Computed values

We ran PET-MAD-S 1.6 (machine-learned potential) on a neutral N antisite on the C site (N_C) in tetragonal CN2Ti2V in I4/mmm (30-atom simulation cell, with respect to the elemental phases) and found that its formation energy is -1.4 eV.